{"formula": "germanium (Ge)", "sg": "#227", "case": "under isotropic tensile stress", "xc": "DFT (r2SCAN)", "hydrostatic stress per unit linear strain (3B, three times the bulk modulus) [GPa]": 213}
{"formula": "gallium oxide (Ga₂O₃)", "sg": "#12", "case": "β-gallia-type structure, axes b < c < a, β = 104°, in hydrostatic tension", "xc": "DFT (r2SCAN)", "hydrostatic stress per unit linear strain (3B, three times the bulk modulus) [GPa]": 545}
{"formula": "silicon (Si)", "sg": "#227", "case": "under isotropic tensile stress", "xc": "DFT (r2SCAN)", "hydrostatic stress per unit linear strain (3B, three times the bulk modulus) [GPa]": 293}
{"formula": "tantalum nitride (TaN)", "sg": "#187", "case": "WC-type structure, in hydrostatic tension", "xc": "DFT (r2SCAN)", "hydrostatic stress per unit linear strain (3B, three times the bulk modulus) [GPa]": 1083}